Simulation summary

B3LYP-D4/C-PCM with no outer waters predicts that [V(C$_{2}$O$_{4}$)(H$_{2}$O)$_{4}$]+ in aqueous media (octahedral, triplet, ligand bound by 2 carboxyl O; ligand, in any protonation state: oxalate) has a bond length from V to the ligand's carboxyl O of 1.967 Å, a shortest bond length from V to water of 2.035 Å and a longest bond length from V to water of 2.072 Å.